ZrB2 (space group P6/mmm), Mn migration by the vacancy mechanism, on Zr's site, paired with a vacancy of Zr | r2SCAN | Bader charge of Mn in the lowest-energy configuration: 1.00 e | magnetic moment of Mn in the lowest-energy state: 3.61 μ_B | relaxation volume in the lowest-energy state: -7.4 Å3 | minimum Mn-B distance in the ground state: 2.49 angstrom | minimum Mn-Zr distance in the ground state: 3.14 angstrom
Ga on Si's site near the interface of SiO2 on the polar faces of GaN, 2.0 Å into the amorphous SiO2 from interface 1, the Ga face, (0001), of GaN against SiO2, at a site bonded to 4 O | HSE06 (remark: one site in one model; this method missed its lab check) | vertical trap level above EV of GaN, charge state 0 → -1: 2.38 eV | E(q = -1, geometry of q = 0) − E(q = -1, relaxed geometry): 1.43 eV | vertical trap level above EV of GaN, charge state -1 → 0: 0.04 eV | E(q = 0, geometry of q = -1) − E(q = 0, relaxed geometry): 0.91 eV | mass-weighted distortion ΔQ (0/-1): 4.4 amu^½ Å